Calculated properties

near-interface V_O for SiO₂ on polar 4H-SiC faces, model 3, 1.9 Å into the amorphous SiO2 from interface 1, the Si face, (0001), of 4H-SiC against SiO2, total charge 0, reaction: Si-Si + H2 → Si-H + H-Si by r²SCAN + transition-state theory with a kT/h prefactor (remark: one path at one site in one model; the reactants have a lower arrangement; not checked against measurements) → log10 of the zero-point-corrected forward rate per second (at 125 °C) -9.4, log10 of the zero-point-corrected forward rate per second (at 400 °C) -0.1
a regular Si-O bond near the interface of SiO2 on Si0.75Ge0.25(001) strained to Si, 0.6 Å into the Si0.75Ge0.25 from interface 1, total charge 0, reaction: Si-O + NH3 → Si-NH2 + H-O by RPBE + transition-state theory with a kT/h prefactor (remark: one path at one site in one model; the bonds that change differ from those named; not checked against measurements) → log10 of the zero-point-corrected forward rate per second (at 125 °C) -7.7, log10 of the zero-point-corrected forward rate per second (at 400 °C) 1.0